Calculated properties

Within r²SCAN+rVV10, the (11-20) surface of ScSe (P-6m2) (12.6 Å film) is found to have a WF of 3.35 eV.
the V₅GaAl₂(100) surface (I4/mmm) (thickness t = 7.3 Å) was studied in DFT (r2SCAN), where its near-Fermi-level density of states (DOS, window half-width ≈ 0.2 eV) equals 0.817 states/eV per atom.
Within LDA (VWN), a Cd substitutional on Pt (Cd(Pt)) (site 2 of 2) in D024 TiPt₃ (P6₃/mmc) (8.33% Cd-doped) is found to have a near-Fermi-level density of states (DOS, window half-width ≈ 0.4 eV) of 0.699 states/eV per atom.
Within DFT (PBEsol), the HgCd₂(001) surface (I4/mmm) (thickness t = 13.0 Å) is found to have a WF of 3.88 eV.
the W₅Ag₂(110) surface (C2/m) (thickness t = 8.7 Å) was studied in SG4 (remark: doubtful: it includes the strain energy of another functional's geometry), where its γ_surf equals 2.98 J m-2.
A P substitutional on N (P(N)) (next to 3 In, 1 Sc and 2 Y) in YScInN₃ (P2/m) (site fraction 1/12) was studied in DFT (r2SCAN), where its substitutional energy equals 2.13 eV.
Within hybrid DFT (HSE06), InBNP (Cm) is found to have a near-Fermi-level density of states (DOS, window half-width ≈ 0.2 eV) of 0.181 states/eV per atom.
Within MACE-MPA-0 (machine-learned potential), the (010) surface of MoPt5 (Cmmm) (5.9 Å film) is found to have a γ_surf of 1.54 J m-2.